According to PBE0-D3(BJ)/SMD//B3LYP-D4 with no outer waters, the aqueous conversion of [NbO(C6H4O2)(OH)2(H2O)]⁻ (distorted octahedral, singlet, ligand bound by 2 phenolic O) to [NbO(C6H4O2)(OH)2]⁻ (square pyramidal, singlet, ligand bound by 2 phenolic O) (balanced by liquid water; ligand, in any protonation state: catecholate) (remark: not checked against measurements) has a standard Gibbs energy change at 25 °C of -4.7 kJ mol⁻¹.
At the r2SCAN-D4/SMD//B3LYP-D4 with no outer waters level, the aqueous conversion of [Ti(C2H5O2)(OH)3] (distorted trigonal bipyramidal, singlet, ligand bound by 1 alcohol O and 1 alcohol OH, protonated at coordinated alcohol O) to [Ti(C2H5O2)(OH)3(H2O)2] (octahedral, singlet, ligand bound by 1 alcohol O, protonated at alcohol O) (balanced by liquid water; ligand, in any protonation state: ethylene glycol) (remark: not checked against measurements) shows a standard Gibbs energy change at 25 °C of 23.3 kJ mol⁻¹.
According to PBE0-D3(BJ)/SMD//B3LYP-D4 with no outer waters, the aqueous conversion of [Hf(SO4)(OH)2(H2O)3] (distorted octahedral, singlet, ligand bound by 1 sulfuryl O) to [Hf(SO4)(OH)2(H2O)2] (octahedral, singlet, ligand bound by 2 sulfuryl O) (balanced by liquid water; ligand, in any protonation state: sulfate) (remark: not checked against measurements) has a standard Gibbs energy change at 25 °C of 7.6 kJ mol⁻¹.
At the ωB97M-V/SMD//B3LYP-D4 with no outer waters level, the aqueous conversion of [Zr(C2H4NO2)(OH)3(H2O)] (distorted octahedral, singlet, ligand bound by 1 O on N and 1 carbonyl O, protonated at amide N) to [Zr(C2H4NO2)(OH)3] (trigonal bipyramidal, singlet, ligand bound by 1 O on N and 1 carbonyl O, protonated at amide N) (balanced by liquid water; ligand, in any protonation state: acetohydroxamate) (remark: not checked against measurements) shows a standard Gibbs energy change at 25 °C of 15.9 kJ mol⁻¹.
At the ωB97M-V/SMD//B3LYP-D4 with no outer waters level, the aqueous conversion of [Zn(NH3)3(H2O)3]²⁺ (distorted octahedral, singlet) to [Zn(NH3)3(H2O)]²⁺ (tetrahedral, singlet) (balanced with H2O(l)) (remark: not checked against measurements) shows a standard Gibbs energy change at 25 °C of -19.7 kJ mol⁻¹.
According to LC-ωPBE-D3(BJ)/SMD//B3LYP-D4 with no outer waters, the aqueous conversion of [MoO2(C2H4NO2)(C2H5NO2)(OH)] (distorted octahedral, singlet, ligand bound by 1 amine N and 2 carboxyl O, protonated at amine N) to [MoO2(C2H4NO2)2] (octahedral, singlet, ligand bound by 2 amine N and 2 carboxyl O) (balanced by liquid water; ligand, in any protonation state: glycinate) (remark: not checked against measurements) has a standard Gibbs energy change at 25 °C of 8.3 kJ mol⁻¹.
According to PBE0-D3(BJ)/SMD//B3LYP-D4 with no outer waters, the aqueous conversion of [Zn(CH4N2S)(H2O)5]²⁺ (octahedral, singlet, ligand bound by 1 S) to [Zn(CH4N2S)(H2O)3]²⁺ (tetrahedral, singlet, ligand bound by 1 S) (balanced by liquid water; ligand, in any protonation state: thiourea) (remark: not checked against measurements) has a standard Gibbs energy change at 25 °C of 4.7 kJ mol⁻¹.
According to ωB97M-V/SMD//B3LYP-D4 with 12 explicit outer waters and a learned potential's vibrations, the aqueous conversion of [Ba(H2O)9]²⁺ (capped square antiprismatic, singlet) to [Ba(H2O)8]²⁺ (dodecahedral, singlet) (balanced with H2O(l)) (remark: not checked against measurements; unsure by about 10 kJ/mol) has a standard Gibbs energy change at 25 °C of 4.0 kJ mol⁻¹.